Calculated properties

When glassy Sr0.58Si0.37Ta0.05OxNy (N/(N+O) = 0.34) is calculated with r²SCAN (remark: a learned potential made the glass), the energy of formation is -2.462 eV/atom. When F on O's site in amorphous SiO2 (mean over sites) is calculated with HSE (remark: this method failed its lab check; a learned potential made the glass; HSE06 spreads holes too much in silica), the transition level ε(+1/0) measured from the VBM is 4.73 eV, the transition level ε(+1/0) measured down from the CBM is 2.76 eV, the transition level ε(0/-1) measured from the VBM is 5.06 eV, the transition level ε(0/-1) measured down from the CBM is 2.43 eV, the transition level ε(+1/-1) measured from the VBM is 4.89 eV and the transition level ε(+1/-1) measured down from the CBM is 2.60 eV. When amorphous Ge32As12Se28Te28 is calculated with r2SCAN+rVV10 (remark: a learned potential made the glass), the isochoric specific heat capacity from harmonic phonons at 100 K is 0.200 kJ/(kg K), the isochoric specific heat capacity from harmonic phonons at 150 K is 0.234 kJ/(kg K), the isochoric specific heat capacity from harmonic phonons at 200 K is 0.251 kJ/(kg K), the isochoric specific heat capacity from harmonic phonons at 250 K is 0.260 kJ/(kg K), the isochoric specific heat capacity from harmonic phonons at 300 K is 0.265 kJ/(kg K) and the isochoric specific heat capacity from harmonic phonons at 400 K is 0.270 kJ/(kg K). We ran r2SCAN+rVV10 on amorphous Al67Hf17La16 oxide (remark: a learned potential made the glass) and found that its mean Born effective charge of aluminum is 2.78 e, its mean Born effective charge of hafnium is 4.63 e, its mean Born effective charge of lanthanum is 4.04 e and its mean Born effective charge of oxygen is -2.07 e. When glassy Al0.55Ca0.26P0.19O1.56 is calculated with r2SCAN+rVV10 (remark: a learned potential made the glass), the isochoric specific heat capacity from harmonic phonons at 100 K is 0.270 kJ/(kg K), the isochoric specific heat capacity from harmonic phonons at 150 K is 0.429 kJ/(kg K), the isochoric specific heat capacity from harmonic phonons at 200 K is 0.561 kJ/(kg K), the isochoric specific heat capacity from harmonic phonons at 250 K is 0.667 kJ/(kg K), the isochoric specific heat capacity from harmonic phonons at 300 K is 0.751 kJ/(kg K) and the isochoric specific heat capacity from harmonic phonons at 400 K is 0.870 kJ/(kg K). When melt-quenched amorphous B31Ta20Ti49 is calculated with r²SCAN (remark: a learned potential made the glass), the ρ is 7.554 g/cm3, the mean coordination number is 11.57, the average bond length d_avg is 2.686 Å and the formation energy E_f is -0.247 eV/atom. We ran r2SCAN+rVV10 on amorphous Ta52Ti21Ge20Nb7 oxide (remark: a learned potential made the glass) and found that its mean Born effective charge of germanium is 4.02 e, its mean Born effective charge of niobium is 5.87 e, its mean Born effective charge of oxygen is -2.38 e, its mean Born effective charge of tantalum is 6.08 e and its mean Born effective charge of titanium is 5.05 e. We ran r²SCAN on melt-quenched amorphous Fe79Ta8W13 (remark: a learned potential made the glass) and found that its isochoric specific heat capacity from harmonic phonons at 100 K is 0.174 kJ/(kg K), its isochoric specific heat capacity from harmonic phonons at 150 K is 0.229 kJ/(kg K), its isochoric specific heat capacity from harmonic phonons at 200 K is 0.257 kJ/(kg K), its isochoric specific heat capacity from harmonic phonons at 250 K is 0.271 kJ/(kg K), its isochoric specific heat capacity from harmonic phonons at 300 K is 0.280 kJ/(kg K) and its isochoric specific heat capacity from harmonic phonons at 400 K is 0.290 kJ/(kg K). We ran r2SCAN+rVV10 on glassy As7Ge7S43Te43 (remark: a learned potential made the glass; its conductivities tend to be high) and found that its k_min(300 K) in the Cahill-Pohl model is 0.27 W m-1 K-1, its glass-limit thermal conductivity from Cahill's formula for T ≫ ΘD is 0.27 W m-1 K-1, its longitudinal sound velocity is 2.32 km/s and its shear-wave velocity VS is 1.25 km/s. When glassy Zn0.4Sn0.31Al0.19Ga0.1O1.455 is calculated with r²SCAN (remark: a learned potential made the glass), the static k value is 12.280. When glassy Ge11Si10Te79 is calculated with HSE (remark: a learned potential made the glass), the calculated bandgap without tail states is 1.380 eV. We ran r²SCAN on a molybdenum substitutional on silicon in glassy O0.6667Hf0.1667Si0.1667 (mean over sites) (remark: the same calculation in HSE06 failed its lab check; a learned potential made the glass) and found that its transition level ε(+2/+1) measured from the VBM is 1.47 eV, its transition level ε(+1/0) measured from the VBM is 2.42 eV and its transition level ε(0/-1) measured from the VBM is 3.36 eV.